Computed values

r2SCAN+rVV10 gives CaNi₂GaO₆ (#5) (remark: the magnetic order is undecided) a largest atomic moment of 0.79 μB, a magnetisation of 0.10 T and a lead of parallel spins over the best other order of 0.0 meV per magnetic atom.